Q: What does the study of adsorption in BEEF-vdW (on RPBE's structures) give for the InThPo(001) surface (space group I4/mmm, #139)?
A: The BEEF-vdW error estimate for E_ads(C) is 0.12 eV, the σ(E_ads) of CO from the BEEF-vdW ensemble is 0.14 eV and the BEEF-vdW error estimate for the adsorption energy of C relative to that of CO is 0.22 eV.